DFT results

Q: What does r2SCAN give for Ga1 Pt8 in I4/mmm?
A: The volume per atom is 15.1 Å^3/atom.

Q: What does r2SCAN give for Au1 Pd1 S2 in R-3m?
A: The density of states at the Fermi level with spin-orbit coupling is 0.57 per eV per atom.

Q: What does r2SCAN+rVV10 shifted to the HSE06 gap give for LaScSe3 in Pnma?
A: The n (E ∥ a, λ = 589 nm) is 3.43, the RI at 589 nm (along b) is 3.73 and the refractive index at 589 nm for light polarized along c is 3.54.

Q: What does r2SCAN give for Am3 Cl3 O6 Ta1 in P63/m?
A: The density of states at the Fermi level with spin-orbit coupling is 0.56 per eV per atom.

Task: estimate the r2SCAN result for Fe6 Pt1 Rh1 in P4/mmm.
Answer: R at λ = 450 nm 52 %, R at λ = 550 nm 57 %, R at λ = 633 nm 60 % and R at λ = 650 nm 60 %

Task: estimate the r2SCAN result for Bi2 Nb1 Ti8 in C2/m.
Answer: size of the Bi NMR quadrupolar coupling CQ 56.7 MHz and Bi NQR frequency ν_NQR (highest line) 9.20 MHz

Q: What does r2SCAN give for Y2InSn in P4/mmm?
A: The ε2 at 3 eV excluding the intraband (Drude) term is 14 and the ε2 at 5 eV excluding the intraband (Drude) term is 8.0.

Task: estimate the r2SCAN result for Cu2 Ga1 La1 Si1 in P4/nmm.
Answer: volume per atom 17.6 Å^3/atom

Q: What does r2SCAN+rVV10 give for Cs2PdCl6 in Fm-3m?
A: The m*_DOS (electrons) is 1.8 m_0, the Nc at 300 K is 6.2e+19 cm⁻³, the energy offset of the second conduction band from the first is 0.58 eV, the mh is 2.6 m_0, the hole density-of-states effective mass is 9.1 m_0 and the hole effective density of states (Nv) at 300 K is 6.8e+20 cm⁻³.

Task: estimate the r2SCAN result for In4 Mg1 Sn5 in P4/mmm.
Answer: σ_abs/V for a small spherical nanoparticle in water at λ = 400–700 nm 4.7 μm²/μm³ and σ_abs/V for a small spherical nanoparticle in water at λ = 700–1350 nm 1.4 μm²/μm³

Task: estimate the r2SCAN result for LiHgGaF6 in P-31c.
Answer: E_above_hull 0.0 meV/atom, E_coh per atom 3.68 eV per atom, ρ_calc 5.88 g/cm³ and energy of formation including the spin-orbit interaction -2.544 eV per atom

Task: estimate the r2SCAN result for Mg2HfZr9 in P4/mmm.
Answer: Hf 5d projected DOS at the Fermi level (states/eV per Hf atom) 0.61 and Zr 4d projected DOS at the Fermi level (states/eV per Zr atom) 1.11

Q: What does r2SCAN give for Ag2 Cr2 Se6 Ti1 in P-31m?
A: The separation of the two highest valence bands in the VBM spin channel is 0.00 eV.

Task: estimate the r2SCAN+rVV10 result for Cl6 Mg1 Pb1 Rb2 in Fm-3m.
Answer: formation energy per atom -2.02 eV per atom

Q: What does r2SCAN give for Cu5 Pd6 Zn1 in Cmmm?
A: The σ_abs/V for a small spherical nanoparticle in water at λ = 400–700 nm is 19 μm²/μm³ and the σ_abs/V for a small spherical nanoparticle in water at λ = 700–1350 nm is 5.2 μm²/μm³.

Task: estimate the r2SCAN result for Ag2 Pd1 in C2/m.
Answer: single-crystal elastic constant C11 166 GPa, single-crystal elastic constant C12 108 GPa, single-crystal elastic constant C13 107 GPa, single-crystal elastic constant C22 200 GPa, single-crystal elastic constant C23 78.0 GPa and single-crystal elastic constant C33 192 GPa